DFT results

Formula; Space group; Case; Theory; Energy relative to the R3m order with 29% unlike pairs [meV/atom]
Al₅AsP₂Sb₂; R3m, no. 160; R3m order with 14% unlike pairs; PET-MAD-S 1.6 (machine-learned potential); -2.560
In4Al3Sb7; R3m; R3m order with 14% unlike pairs; DFT-PBEsol; 0.677